Relaxed structures from a DFT study of In on Ga's site at the perfect screw dislocation in GaP (F-43m)

They can include metastable forms and reference structures, such as a clean host or a free molecule. Learned potentials proposed many of the starting structures, and made any amorphous part.

The defect in the dipole's cell (Ga287InP288, charge +2), relaxed in r2SCAN:
576
Lattice="20.4179 -18.8984 1.9269 19.8643 18.8984 -1.9277 0 0 15.4207" pbc="T T T"
Ga 28.947 9.848 -0.952
P 13.309 8.982 -0.711
P 26.706 9.108 -0.735
Ga 13.303 6.621 -0.64
Ga 15.532 9.787 -0.571
Ga 22.226 9.877 -0.551
Ga 24.45 13.039 -0.582
P 17.792 5.892 -0.48
P 24.467 5.99 -0.537
Ga 20.009 6.705 -0.468
P 20.004 9.064 -0.51
P 15.531 12.149 -0.54
P 22.222 12.235 -0.493
Ga 17.752 12.959 -0.457
Ga 17.816 3.535 -0.336
P 17.731 15.319 -0.317
Ga 19.945 16.14 -0.291
P 13.638 -0.486 0.049
Ga 15.786 0.368 -0.033
Ga 22.301 0.429 -0.015
Ga 39.161 0.39 0.018
P 19.874 18.494 -0.036
Ga 5.567 0.459 0.095
P 26.882 -0.42 0.194
P 24.725 -3.512 0.409
Ga 13.576 -2.841 0.37
P 5.476 2.805 0.37
Ga 34.61 3.483 0.381
Ga 26.981 -2.786 0.545
P 32.365 2.648 0.511
Ga 7.701 3.55 0.611
Ga 11.351 -6.049 0.736
P 11.395 -3.733 0.66
P 7.701 5.921 0.717
P 29.219 -6.683 0.832
Ga 30.085 6.684 0.838
P 30.082 9.043 0.925
Ga 9.933 6.661 1.036
P 9.938 9.031 0.96
P 9.09 -6.695 1.064
P 27.834 5.972 1.142
Ga 31.435 -5.907 1.154
P 31.406 -3.489 1.236
Ga 27.768 3.637 1.199
Ga 12.176 9.779 1.168
Ga 25.584 9.895 1.23
P 12.236 2.676 1.298
P 14.436 5.856 1.329
P 25.589 12.257 1.301
Ga 6.769 -2.661 1.446
Ga 16.658 6.659 1.425
Ga 23.343 6.757 1.399
P 16.654 9.02 1.372
P 23.352 9.109 1.365
Ga 18.876 9.829 1.418
Ga 14.404 12.933 1.371
P 4.556 -3.497 1.512
Ga 33.662 -2.804 1.518
P 10.303 -0.553 1.504
P 25.585 2.826 1.511
Ga 14.449 3.494 1.475
P 21.132 5.928 1.47
P 18.869 12.189 1.464
Ga 21.09 13.001 1.458
P 18.94 2.744 1.628
Ga 21.147 3.571 1.607
P 21.06 15.357 1.608
P 33.502 -0.449 1.823
Ga 12.44 0.352 1.849
P 23.443 -0.378 1.94
Ga 2.203 0.422 1.92
Ga 19.006 0.392 1.92
Ga 35.772 0.365 1.921
Ga 25.602 0.502 1.917
P 16.81 -0.435 1.961
P 6.689 -0.325 2.002
P 19.228 -16.154 2.191
Ga 21.446 -15.336 2.211
P 21.343 -3.544 2.22
Ga 16.882 -2.792 2.199
P 21.417 -12.978 2.348
P 14.671 -3.606 2.318
Ga 23.557 -2.735 2.27
P 35.728 2.711 2.27
Ga 4.364 3.583 2.309
Ga 16.946 -12.244 2.383
Ga 23.64 -12.178 2.426
P 16.933 -9.883 2.439
Ga 19.16 -9.076 2.398
P 19.149 -6.714 2.355
Ga 14.682 -5.964 2.442
Ga 21.37 -5.908 2.367
P 14.712 -13.052 2.469
P 23.635 -9.814 2.46
P 25.861 -6.652 2.533
Ga 10.197 -2.8 2.497
Ga 12.459 -9.108 2.64
Ga 25.86 -9.018 2.595
P 28.121 -3.522 2.601
P 8.825 2.883 2.625
Ga 31.262 3.49 2.585
P 12.459 -6.755 2.661
Ga 28.105 -5.91 2.723
P 31.219 5.854 2.696
Ga 8.745 0.562 2.897
Ga 28.949 9.854 2.903
P 11.079 5.865 3.027
P 32.598 -6.755 3.074
Ga 7.964 -5.858 3.052
P 28.978 2.86 3.06
Ga 11.077 3.493 3.125
Ga 26.7 6.738 3.115
P 13.298 9.015 3.143
P 26.711 9.095 3.121
P 7.987 -3.484 3.216
Ga 13.305 6.646 3.215
Ga 30.328 -2.848 3.258
P 24.474 5.963 3.312
P 20 9.057 3.345
Ga 15.527 9.798 3.281
Ga 22.22 9.873 3.307
P 15.522 12.162 3.311
Ga 24.446 13.032 3.268
P 34.81 -3.601 3.422
P 17.783 5.881 3.376
Ga 20 6.697 3.389
P 22.219 12.23 3.361
Ga 17.745 12.967 3.397
Ga 37.029 -2.789 3.547
Ga 3.41 -2.722 3.497
P 15.585 2.702 3.461
Ga 17.802 3.521 3.52
Ga 24.464 3.614 3.453
P 17.719 15.328 3.536
P 22.269 2.78 3.555
Ga 19.935 16.148 3.566
P 3.268 -0.377 3.828
P 36.964 -0.431 3.784
Ga 15.621 0.357 3.829
Ga 22.329 0.427 3.835
Ga 39.175 0.392 3.836
Ga 28.696 0.708 3.754
P 19.852 18.501 3.826
P 13.379 -0.461 3.924
P 20.145 -0.407 3.857
P 26.697 -0.375 3.896
Ga 5.449 0.426 3.914
Ga 32.602 0.387 3.909
P 22.566 -16.123 4.116
Ga 18.096 -15.375 4.145
P 18.007 -3.582 4.137
Ga 20.216 -2.763 4.117
Ga 13.523 -2.81 4.224
P 5.488 2.795 4.226
P 18.066 -13.016 4.291
Ga 20.293 -12.207 4.282
P 20.281 -9.846 4.328
P 22.494 -6.68 4.32
Ga 18.029 -5.942 4.276
P 24.683 -3.515 4.268
Ga 34.617 3.509 4.262
P 24.76 -12.957 4.36
Ga 13.597 -12.269 4.443
Ga 15.815 -9.109 4.383
Ga 22.507 -9.045 4.371
P 15.809 -6.75 4.354
Ga 24.719 -5.887 4.418
Ga 26.906 -2.749 4.399
P 30.487 -0.587 4.388
P 32.39 2.696 4.432
Ga 26.985 -12.178 4.535
P 13.589 -9.914 4.518
P 26.984 -9.818 4.544
P 11.278 -3.511 4.495
Ga 7.691 3.666 4.508
Ga 11.299 -5.904 4.584
P 7.685 5.997 4.587
P 29.233 -6.722 4.699
Ga 30.083 6.673 4.693
Ga 29.223 -9.086 4.769
P 9.944 9.033 4.819
P 30.079 9.034 4.774
P 9.08 -6.678 4.923
Ga 9.939 6.669 4.891
Ga 31.493 -6.071 5.004
P 27.841 5.937 5.006
P 31.542 -3.741 5.091
Ga 27.798 3.589 5.133
Ga 12.18 9.776 5.055
Ga 25.574 9.891 5.077
P 12.223 2.628 5.183
P 14.429 5.839 5.18
Ga 23.344 6.739 5.249
P 16.651 9.018 5.222
P 23.348 9.095 5.215
P 25.574 12.247 5.156
Ga 14.41 12.923 5.241
Ga 6.787 -2.698 5.275
Ga 14.441 3.47 5.337
P 21.129 5.924 5.323
Ga 16.651 6.653 5.279
Ga 18.874 9.829 5.27
P 18.87 12.191 5.314
Ga 21.092 13.008 5.309
P 4.562 -3.511 5.361
Ga 33.731 -2.842 5.374
P 25.588 2.806 5.381
Ga 8.716 0.519 5.513
P 18.938 2.743 5.479
Ga 21.144 3.568 5.465
P 21.068 15.367 5.456
P 33.792 -0.482 5.695
Ga 19.01 0.389 5.735
P 6.578 -0.374 5.79
P 16.818 -0.441 5.752
P 23.42 -0.379 5.809
Ga 2.197 0.423 5.803
Ga 35.949 0.372 5.777
Ga 25.59 0.469 5.779
Ga 12.348 0.316 5.918
P 19.226 -16.155 6.039
Ga 16.875 -2.795 6.037
Ga 21.444 -15.342 6.06
P 14.665 -3.614 6.14
P 21.333 -3.546 6.084
Ga 23.542 -2.731 6.14
P 35.764 2.71 6.124
Ga 4.361 3.582 6.148
P 21.417 -12.983 6.2
Ga 16.949 -12.235 6.243
P 19.147 -6.713 6.215
Ga 21.367 -5.908 6.227
P 14.72 -13.035 6.34
Ga 23.641 -12.181 6.281
P 16.935 -9.876 6.3
P 23.63 -9.82 6.313
Ga 19.16 -9.073 6.256
Ga 14.68 -5.972 6.282
Ga 25.859 -9.041 6.445
P 25.85 -6.676 6.381
P 28.095 -3.549 6.411
P 8.821 2.757 6.415
Ga 12.455 -9.113 6.462
P 12.452 -6.755 6.455
Ga 31.188 3.514 6.483
Ga 28.084 -5.92 6.559
Ga 10.196 -2.896 6.564
P 30.476 -0.624 6.645
P 31.21 5.875 6.564
Ga 28.944 9.841 6.756
Ga 7.943 -5.874 6.917
Ga 30.351 -2.954 6.924
P 10.289 -0.572 6.909
P 11.066 5.858 6.88
P 32.602 -6.761 6.99
P 28.965 2.75 6.992
Ga 11.038 3.492 6.955
Ga 26.69 6.752 6.957
P 13.31 8.979 6.999
P 26.703 9.101 6.964
P 7.948 -3.513 7.1
Ga 13.303 6.619 7.069
Ga 15.532 9.785 7.139
Ga 24.447 13.042 7.124
P 17.789 5.892 7.23
P 24.472 5.957 7.164
Ga 20.006 6.705 7.243
P 20.002 9.064 7.199
Ga 22.222 9.88 7.155
P 15.533 12.147 7.171
P 22.219 12.238 7.214
P 34.819 -3.614 7.309
Ga 3.422 -2.711 7.345
P 15.609 2.709 7.321
Ga 24.471 3.604 7.316
Ga 17.753 12.959 7.253
Ga 37.032 -2.793 7.417
P 22.266 2.78 7.412
Ga 17.814 3.535 7.374
P 17.734 15.319 7.393
Ga 19.947 16.142 7.42
Ga 32.54 0.327 7.555
P 3.348 -0.364 7.687
P 20.101 -0.403 7.715
P 26.718 -0.382 7.696
P 36.98 -0.439 7.694
Ga 15.785 0.367 7.675
Ga 22.294 0.428 7.693
Ga 39.175 0.392 7.72
P 19.875 18.496 7.674
P 13.638 -0.487 7.758
Ga 5.566 0.459 7.804
Ga 28.857 0.524 7.927
P 22.56 -16.12 7.973
Ga 18.113 -15.364 8.003
P 17.987 -3.576 7.992
Ga 20.197 -2.759 7.972
P 18.077 -13.01 8.145
Ga 20.3 -12.204 8.136
Ga 18.018 -5.936 8.132
P 24.696 -3.524 8.116
Ga 13.575 -2.842 8.08
P 5.475 2.805 8.079
Ga 34.602 3.483 8.1
P 24.761 -12.956 8.217
P 20.285 -9.845 8.182
Ga 15.807 -9.1 8.24
Ga 22.509 -9.044 8.226
P 15.796 -6.739 8.211
P 22.498 -6.682 8.175
Ga 26.914 -2.718 8.217
P 32.374 2.639 8.25
Ga 13.585 -12.245 8.304
Ga 24.722 -5.888 8.269
Ga 7.701 3.548 8.322
Ga 26.982 -12.159 8.419
P 13.572 -9.881 8.375
P 26.985 -9.802 8.412
Ga 11.35 -6.052 8.445
P 11.394 -3.735 8.37
P 7.701 5.919 8.428
P 29.23 -6.704 8.542
Ga 29.229 -9.075 8.624
Ga 30.08 6.7 8.553
P 30.083 9.057 8.636
Ga 9.933 6.657 8.748
P 9.94 9.024 8.673
P 9.089 -6.7 8.771
P 27.828 6.004 8.849
Ga 31.454 -5.949 8.872
Ga 27.821 3.674 8.911
Ga 12.18 9.765 8.885
Ga 25.581 9.902 8.928
P 31.452 -3.557 8.96
P 12.236 2.676 9.01
P 14.436 5.857 9.041
P 25.588 12.262 9.005
Ga 16.658 6.659 9.136
Ga 23.344 6.757 9.091
P 16.654 9.021 9.084
P 23.351 9.111 9.064
Ga 18.876 9.829 9.129
Ga 14.409 12.923 9.086
P 4.554 -3.495 9.221
Ga 33.691 -2.822 9.227
Ga 6.768 -2.661 9.156
P 10.303 -0.553 9.213
P 25.622 2.807 9.224
Ga 14.449 3.494 9.185
P 21.132 5.929 9.178
P 18.868 12.189 9.176
Ga 21.089 13.002 9.168
P 18.938 2.745 9.339
Ga 21.144 3.57 9.32
P 21.058 15.358 9.321
P 33.583 -0.465 9.516
Ga 2.204 0.423 9.631
Ga 12.44 0.352 9.559
Ga 19.004 0.393 9.626
Ga 25.591 0.439 9.56
Ga 35.818 0.365 9.62
P 16.809 -0.434 9.67
P 23.415 -0.377 9.653
P 6.687 -0.324 9.712
P 19.233 -16.153 9.899
Ga 21.449 -15.335 9.92
P 21.332 -3.548 9.929
Ga 16.881 -2.79 9.909
P 14.671 -3.604 10.028
Ga 23.539 -2.728 9.976
P 35.745 2.711 9.976
Ga 4.365 3.584 10.019
P 21.418 -12.977 10.057
Ga 16.946 -12.243 10.094
Ga 23.641 -12.177 10.136
P 16.933 -9.882 10.149
Ga 19.159 -9.076 10.108
P 19.146 -6.715 10.065
Ga 21.366 -5.909 10.077
P 14.716 -13.051 10.182
P 23.635 -9.813 10.168
P 25.864 -6.651 10.236
Ga 14.683 -5.961 10.152
P 28.139 -3.52 10.25
Ga 10.198 -2.799 10.206
Ga 25.86 -9.016 10.303
P 8.825 2.882 10.336
Ga 31.231 3.522 10.294
Ga 12.461 -9.101 10.351
P 12.46 -6.749 10.371
Ga 28.107 -5.897 10.41
P 31.231 5.885 10.406
Ga 28.934 0.572 10.498
Ga 8.745 0.561 10.607
Ga 28.951 9.871 10.611
P 11.079 5.865 10.741
P 32.607 -6.775 10.797
Ga 7.964 -5.856 10.758
P 28.978 2.895 10.783
Ga 11.077 3.492 10.837
Ga 26.695 6.78 10.808
P 26.709 9.127 10.826
P 7.988 -3.482 10.924
Ga 30.356 -2.852 10.925
Ga 13.305 6.644 10.93
P 13.299 9.012 10.862
P 24.472 5.989 11.005
Ga 15.528 9.796 10.996
Ga 22.223 9.872 11.012
P 15.522 12.16 11.029
Ga 24.448 13.031 10.978
P 34.821 -3.612 11.139
Ga 24.471 3.641 11.11
P 17.784 5.882 11.086
Ga 20.003 6.699 11.097
P 20.002 9.058 11.054
P 22.221 12.229 11.069
Ga 17.745 12.966 11.111
Ga 3.409 -2.722 11.209
P 15.585 2.703 11.172
Ga 17.801 3.522 11.231
Ga 37.035 -2.792 11.261
P 22.279 2.786 11.264
P 17.717 15.328 11.255
Ga 19.933 16.147 11.281
P 26.922 -0.36 11.392
P 3.267 -0.377 11.541
P 36.975 -0.434 11.501
Ga 15.623 0.359 11.54
Ga 22.315 0.43 11.538
P 19.848 18.5 11.546
P 13.381 -0.458 11.634
P 20.135 -0.405 11.57
Ga 5.448 0.427 11.626
Ga 32.657 0.364 11.561
Ga 39.182 0.392 11.552
P 22.567 -16.122 11.826
P 18.008 -3.58 11.85
Ga 20.216 -2.762 11.829
P 30.531 -0.576 11.812
Ga 18.106 -15.372 11.854
Ga 13.525 -2.806 11.935
P 5.488 2.796 11.937
P 18.072 -13.013 12
Ga 20.297 -12.204 11.992
P 20.284 -9.842 12.037
P 22.501 -6.674 12.028
Ga 18.031 -5.939 11.986
P 24.697 -3.499 11.959
Ga 26.916 -2.693 12.008
Ga 34.628 3.511 11.962
P 24.76 -12.956 12.07
Ga 15.82 -9.102 12.093
Ga 22.51 -9.04 12.08
P 15.812 -6.744 12.065
Ga 24.726 -5.873 12.119
P 32.408 2.686 12.102
Ga 13.603 -12.253 12.151
Ga 26.985 -12.176 12.245
P 13.596 -9.901 12.228
P 11.279 -3.504 12.206
Ga 7.691 3.668 12.218
P 26.984 -9.816 12.253
Ga 11.302 -5.896 12.294
P 7.684 5.999 12.297
P 29.231 -6.716 12.397
Ga 30.095 6.716 12.388
Ga 29.221 -9.08 12.475
P 9.941 9.041 12.53
P 30.09 9.068 12.483
P 9.082 -6.665 12.633
Ga 9.937 6.675 12.602
Ga 31.49 -6.074 12.716
Ga 27.821 3.696 12.716
P 27.849 6.024 12.699
P 31.538 -3.748 12.785
Ga 12.176 9.783 12.771
Ga 25.576 9.896 12.791
P 12.224 2.629 12.895
P 14.431 5.839 12.894
Ga 23.345 6.747 12.95
P 16.653 9.017 12.935
P 23.35 9.101 12.925
P 25.576 12.251 12.87
Ga 6.788 -2.698 12.985
Ga 14.442 3.47 13.049
P 21.132 5.928 13.033
Ga 16.654 6.653 12.99
Ga 18.877 9.828 12.981
P 18.873 12.19 13.026
Ga 14.404 12.927 12.956
Ga 21.095 13.004 13.02
P 4.563 -3.511 13.071
Ga 33.723 -2.854 13.081
P 25.614 2.968 13.057
Ga 8.717 0.52 13.224
P 18.941 2.745 13.189
Ga 21.146 3.572 13.166
P 21.07 15.364 13.168
P 33.793 -0.488 13.394
Ga 19.011 0.392 13.45
In 25.707 0.482 13.417
P 6.579 -0.374 13.5
P 16.819 -0.438 13.466
P 23.378 -0.418 13.519
Ga 2.195 0.423 13.518
Ga 35.951 0.369 13.492
Ga 12.349 0.317 13.629
P 19.231 -16.155 13.75
Ga 16.878 -2.791 13.749
Ga 21.447 -15.34 13.771
P 21.337 -3.557 13.795
Ga 23.549 -2.756 13.843
P 35.767 2.709 13.829
P 21.419 -12.981 13.911
P 19.147 -6.714 13.925
Ga 21.368 -5.915 13.936
P 14.669 -3.607 13.851
Ga 4.361 3.583 13.859
P 14.726 -13.032 14.045
Ga 16.954 -12.232 13.951
Ga 23.643 -12.178 13.991
P 16.938 -9.874 14.01
P 23.632 -9.817 14.023
Ga 19.162 -9.074 13.966
Ga 14.686 -5.964 13.992
P 25.851 -6.669 14.085
P 28.078 -3.535 14.079
P 30.482 -0.601 14.07
P 8.821 2.758 14.126
Ga 31.254 3.535 14.121
Ga 12.465 -9.095 14.17
Ga 25.86 -9.036 14.152
P 12.457 -6.741 14.166
Ga 28.082 -5.909 14.254
Ga 10.197 -2.893 14.275
P 31.215 5.89 14.257
Ga 7.944 -5.87 14.63
Ga 30.314 -2.926 14.573
P 10.289 -0.57 14.621
P 28.956 2.909 14.627
P 11.065 5.861 14.589
P 32.593 -6.751 14.707
Ga 11.038 3.494 14.665
Ga 26.695 6.761 14.67
P 7.949 -3.51 14.812
Ga 28.701 0.649 14.78
P 34.804 -3.608 15.027
P 15.611 2.709 15.032
Ga 24.456 3.646 15.001
Ga 37.021 -2.793 15.133
Ga 3.424 -2.714 15.057
P 22.27 2.782 15.115
Ga 32.529 0.348 15.226
P 3.349 -0.365 15.399
P 20.106 -0.401 15.432
P 36.959 -0.439 15.42
P 22.56 -16.12 15.686
Ga 18.117 -15.363 15.712
P 17.994 -3.574 15.703
Ga 20.206 -2.758 15.683
Ga 20.302 -12.203 15.847
Ga 18.022 -5.934 15.842
P 18.079 -13.009 15.855
P 24.762 -12.954 15.928
P 20.288 -9.843 15.893
Ga 15.811 -9.097 15.95
Ga 22.513 -9.041 15.938
P 15.799 -6.736 15.922
P 22.505 -6.677 15.886
Ga 13.595 -12.237 16.007
Ga 24.732 -5.883 15.979
Ga 26.982 -12.155 16.129
P 13.576 -9.875 16.083
P 26.985 -9.796 16.122
Ga 29.227 -9.061 16.334
